ZrNbMo2 (#225) by r2SCAN => resistivity at 300 K 12.9 μΩ cm
cubic Laves phase LaAl2 (Fd-3m) by PET-OMAD-S (machine-learned potential) => volume 21.6 Å³ per atom